Simulation summary

Q: What does GLLB-SC give for HgPNI2 (Amm2) (at 1 GPa) (remark: doubtful)?
A: The hole effective mass (harmonic mean over directions) is 0.713 m0.

Task: estimate the r²SCAN+D3(BJ) result for monoclinic ordered AlAs₀.₇₅Sb₀.₂₅ (Cm) (+1% (010) biaxial strain).
Answer: hole effective mass (harmonic mean over directions) 0.240 m0

Q: What does PBE give for rhombohedral BiLi₂NbO₆ (R3̄)?
A: The hole effective mass (harmonic mean over directions) is 2.002 m0.

Task: estimate the LDA result for MgHfO3 (P4mm) (on the lattice of MgTiO3) (remark: doubtful).
Answer: hole effective mass (harmonic mean over directions) 1.258 m0

Q: What does GLLB-SC give for rhombohedral CdPbTe₂ (R3m)?
A: The hole effective mass (harmonic mean over directions) is 0.565 m0.

Task: estimate the PBEsol result for Sr2BiNbO6 (I4/m).
Answer: hole effective mass (harmonic mean over directions) 0.417 m0

Task: estimate the r²SCAN+D3(BJ) result for trigonal Cu₂GaInO₄ (P3̄m1) (remark: doubtful).
Answer: hole effective mass (harmonic mean over directions) 3.074 m0

Task: estimate the r²SCAN result for monoclinic Al₃BIn₂N₆ (Cm) (remark: doubtful).
Answer: hole effective mass (harmonic mean over directions) 0.727 m0

Q: What does r²SCAN give for orthorhombic Ba₂InSe₅Y (Cmc2₁) (+1% (001) biaxial strain)?
A: The hole effective mass (harmonic mean over directions) is 0.614 m0, the strain energy is 1.046 meV/atom and the average in-plane stress (tensile positive) is 0.604 GPa.

Q: What does r²SCAN give for tetragonal HfO₆Pb₂Ti (P4mm)?
A: The hole effective mass (harmonic mean over directions) is 0.575 m0.

Q: What does LAK give for tetragonal Ag₂NaPS₄ (I4̄2m)?
A: The hole effective mass (harmonic mean over directions) is 0.752 m0.

Q: What does PBE give for tetragonal Br₅KSn₂ (I4/mcm)?
A: The hole effective mass (harmonic mean over directions) is 1.734 m0.

Task: estimate the LDA result for orthorhombic ordered W₀.₂₅Mo₀.₇₅Te₂ (Pmm2).
Answer: hole effective mass (harmonic mean over directions) 1.408 m0

Task: estimate the r²SCAN+D4 result for orthorhombic ordered Ga₀.₅Al₀.₅Sb (Pmn2₁).
Answer: hole effective mass (harmonic mean over directions) 0.141 m0, Voigt–Reuss–Hill shear modulus 33.88 GPa, Young's modulus (Voigt–Reuss–Hill average) 84.68 GPa, Poisson's ratio (Voigt–Reuss–Hill average) 0.250 and empirical-model Hv 5.116 GPa
When Ga0.5Al0.5Sb (alloy, F-43m) is measured, the Knoop hardness is 335 kgf/mm² (polycrystal).

Task: estimate the r²SCAN result for trigonal BaO₉Sr₂Ti₃ (P3̄m1) (+1% biaxial strain in (0001), no Poisson relaxation) (remark: doubtful).
Answer: hole effective mass (harmonic mean over directions) 1.184 m0

Task: estimate the PBE result for monoclinic Al₂GaN₄Sc (Pm) (remark: doubtful).
Answer: hole effective mass (harmonic mean over directions) 1.496 m0

Q: What does PBE give for In3GaAl2N6 (Cm) (+1% biaxial strain in the (100) plane)?
A: The hole effective mass (harmonic mean over directions) is 0.337 m0, the strain energy is 2.040 meV/atom and the average in-plane stress (tensile positive) is 2.530 GPa.

Task: estimate the PBE+D4 result for In2Al5P2Sb5 (Cm).
Answer: hole effective mass (harmonic mean over directions) 0.265 m0

Task: estimate the revPBE result for zinc-blende CSi.
Answer: hole effective mass (harmonic mean over directions) 0.481 m0
In the lab, it shows a hole mass of 0.45 m_e (3C).

Q: What does PBE+SOC give for orthorhombic GaIn₂P₃ (Imm2) (uniaxial strain ε = +0.75% along [100])?
A: The hole effective mass (harmonic mean over directions) is 0.176 m0.

Q: What does rSCAN give for monoclinic Li₅O₅Ta (C2/m) (uniaxial strain ε = -1.6% along [100]) (remark: doubtful)?
A: The hole effective mass (harmonic mean over directions) is 1.830 m0.

Q: What does PBE give for monoclinic Cd₃HgMg₂Te₆ (Cm) (+1% (100) biaxial strain)?
A: The hole effective mass (harmonic mean over directions) is 0.212 m0, the strain energy is 0.745 meV/atom and the average in-plane stress (tensile positive) is 0.358 GPa.

Task: estimate the PBE+D3(BJ) result for NaH (Fm-3m) (-2.4% uniaxial strain along [001]) (remark: doubtful).
Answer: hole effective mass (harmonic mean over directions) 1.484 m0

Task: estimate the LDA result for Ba2ZrSnO6 (P4/mmm).
Answer: hole effective mass (harmonic mean over directions) 1.220 m0

Task: estimate the LAK result for orthorhombic O₆Si₂Zr (C222) (at 1.5 GPa) (remark: doubtful).
Answer: hole effective mass (harmonic mean over directions) 1.887 m0

Task: estimate the WC result for trigonal AlAsIn₂P₂ (P3m1).
Answer: hole effective mass (harmonic mean over directions) 0.132 m0

Task: estimate the r²SCAN+rVV10 result for monoclinic Ag₄BaO₄Sr (C2).
Answer: hole effective mass (harmonic mean over directions) 0.802 m0

Q: What does PW91 give for zinc-blende AlP (F-43m) (+1.5% shear strain between [110] and [001])?
A: The hole effective mass (harmonic mean over directions) is 0.345 m0, the strain energy is 0.897 meV/atom and the shear stress component is 0.918 GPa.

Q: What does PBE give for orthorhombic Al₂N₃Y (Cmc2₁) (uniaxial strain ε = +2% along [010])?
A: The hole effective mass (harmonic mean over directions) is 1.428 m0.

Task: estimate the PBE result for Pb2CaMoO6 (Fm-3m) (remark: doubtful).
Answer: hole effective mass (harmonic mean over directions) 2.007 m0

Q: What does PBE give for rhombohedral Mg₆O₇Zn (R3̄m)?
A: The hole effective mass (harmonic mean over directions) is 1.727 m0.

Q: What does r²SCAN give for tetragonal ordered PbS₀.₂Te₀.₈ (I4/mmm)?
A: The hole effective mass (harmonic mean over directions) is 0.118 m0.